Computed values

According to r2SCAN meta-GGA, an O atom (bonded to 2 In and 2 Zn; 3.86 Å from the defect) at interstitial H (charge -1; as H on metal; nearest metals Zn at 1.7 Å, In at 1.9 Å, Zn at 3.2 Å, Ga at 3.3 Å and Ga at 3.3 Å) in amorphous oxide with a metal composition of In:Ga:Zn = 1:1:2 (remark: such values missed their lab check; a learned potential made the glass; usually not the lowest form at this charge) has a ¹⁷O C_Q of 3.12 MHz and an electric field gradient asymmetry parameter of 0.08.

At the scalar-relativistic Hartree-Fock level, a pair of neutral Lu and Os atoms in vacuum (lowest electronic state found, relative to the separated-atom limit) (remark: not checked against measurements) shows a pair potential V(r) at r = 0.45 Å of 7155.6 eV, a pair potential V(r) at r = 0.5 Å of 5025.4 eV, a pair potential V(r) at r = 0.6 Å of 2546.0 eV, a pair potential V(r) at r = 0.7 Å of 1365.8 eV, a pair potential V(r) at r = 0.8 Å of 769.6 eV and a pair potential V(r) at r = 0.9 Å of 445.3 eV.

At the r2SCAN meta-GGA level, an O atom (bonded to 3 In and 1 Zn; 2.80 Å from the defect) at an O vacancy holding two H (charge 0; as two H on metals; the missing O was bonded to 2 Ga and 1 Zn; nearest metals Ga at 1.7 Å, Ga at 1.9 Å, Zn at 2.0 Å, Zn at 3.8 Å and In at 3.9 Å) in amorphous InGaZnO₄ (a-InGaZnO₄) (remark: such values missed their lab check; a learned potential made the glass) shows a ¹⁷O C_Q of -1.71 MHz and an electric field gradient asymmetry parameter of 0.42.

At the transition-state theory with Eckart tunneling on r2SCAN-D4//ωB97X-D3(BJ) level, the gas-phase reaction Si(CH3)2(N(CH3)2)2 + SiH(OSiH3)3 → Si(CH3)2(N(CH3)2)(Si(OSiH3)3) + HN(CH3)2 (second reactant: a molecular model of a hydride; surface modeled: silica) (remark: not checked against measurements) shows a log10 of the high-pressure-limit rate constant (cm³ molecule⁻¹ s⁻¹) at 100 °C of -42.9, a log10 of the high-pressure-limit rate constant (cm³ molecule⁻¹ s⁻¹) at 200 °C of -37.3, a log10 of the high-pressure-limit rate constant (cm³ molecule⁻¹ s⁻¹) at 300 °C of -33.5 and a log10 of the high-pressure-limit rate constant (cm³ molecule⁻¹ s⁻¹) at 400 °C of -30.9.

At the r2SCAN+rVV10//rev-vdW-DF2 level, MoO₂Cl₂* → MoOCl₂* + O* on Mo(110) with 6.2 × 10¹⁴ O atoms/cm² present beforehand (lateral cell area: 1.12 nm²) (remark: the same calculation in rev-vdW-DF2 missed its lab check on clean surfaces' barriers; the layer rearranges into a higher form than its reference, and a lower one may exist; an adsorbed state may be short-lived) shows a reverse barrier referenced to the products adsorbed separately of 0.67 eV.

At the ωB97X-D3(BJ) level, gaseous GeH2(CF3)⁺ (singlet, cation of: dihydrido(trifluoromethyl)germanium) shows a Ge–H interatomic distance (central atom to ligand) of 1.520 Å, a d(Ge–C) of 2.015 Å, a C–Ge–H angle of 119 ° and a θ(H–Ge–H) of 122 °.

At the RPBE//rev-vdW-DF2 level, SiO* on the Ni-terminated δ-Ni₂Si(100) surface (axes b < a < c) (remark: the same calculation in rev-vdW-DF2 missed its lab check) shows an E_ads (negative if bound) of -1.83 eV and a ΔE_form with H₂O, SiH₄ and H₂ gases as the energy reference of -0.47 eV.

At the r2SCAN+rVV10 level, a bilayer of H-MoSTe (S-Mo-Te from the bottom) on WSe2 with its upper layer shifted 7/12 of the cell's long diagonal from AbA AbA stacking (sites lettered from the bottom, anions in capitals, strained to a common lattice, AbA BcB is at 1/3) (remark: not checked against measurements) shows a ΔE relative to AbA BcB stacking of 15.61 meV per unit cell, a spacing of the atomic planes bounding the van der Waals gap of 3.209 Å and a potential step (top vacuum minus bottom vacuum) of 1455.4 mV.

At the transition-state theory on PBEsol with r2SCAN+rVV10's prefactor level, a single Ag adatom on Ta(110) (remark: the same calculation in r2SCAN+rVV10 missed its lab check on barriers) shows a site-to-site jump frequency per path along the easiest direction at 25 °C of 9.6e+06 s⁻¹, a site-to-site jump frequency per path along the easiest direction at 100 °C of 9.8e+07 s⁻¹, a site-to-site jump frequency per path along the easiest direction at 250 °C of 1.4e+09 s⁻¹ and a site-to-site jump frequency per path along the easiest direction at 400 °C of 6e+09 s⁻¹.

According to HSE06 on r2SCAN geometries, a Ga atom (with a share of the trapped electrons; neighbours O at 1.92, 1.93, 2.00 and 2.15 Å; nearest metal Ga at 2.44 Å; 1.85 Å from the defect) at an O vacancy (charge 0; the missing O was bonded to 3 Ga; nearest metals Ga at 1.5 Å, Ga at 1.8 Å, Ga at 2.1 Å, Ga at 3.2 Å and Ga at 3.5 Å) in amorphous oxide of In and Ga in the atomic ratio 1:5 (remark: such values missed their lab check; a learned potential made the glass; the sign means little, as η is near 1) has a nuclear quadrupole coupling constant C_Q of ⁷¹Ga of -26.8 MHz and an electric field gradient asymmetry parameter of 0.89.

At the r2SCAN + T-matrix and Boltzmann transport level, interstitial O in wurtzite AlN (P63mc) (charge -2, no free-carrier scattering, 1e20 defects/cm³, averaged over directions) (remark: this method missed its lab check on dopants that give free carriers; the defect's scattering is probably a little low) shows a decrease in the lattice contribution to the thermal conductivity at room temperature of 66 % and an increase in thermal resistivity at room temperature of 5.5 m K/kW.

At the one-shot HSE06 on r2SCAN+rVV10 orbitals and geometries level, a free-standing (11-20) film of 6 cation layers cut from α (corundum, R-3c) Al2O3 (indexed on a 4.8 × 4.8 × 13.0 Å cell, with 4 HF taken up on each face per 36 Å² cell) (remark: not checked against measurements; some molecules are loosely bound and turn easily; sensitive to the arrangement of H) shows an ionisation energy minus that of the adsorbate-free film (taken from the bulk valence band edge, mean of both sides) of -0.78 eV.